DFT results

formula & space group & functional & volume [Å^3/atom] \\
\hline
AlIn$_4$N$_3$P$_2$ & Imm2 & PET-MAD-S 1.6 (machine-learned potential) & 18 \\
MoRu$_3$ & Pm-3m & r2SCAN+rVV10 & 14 \\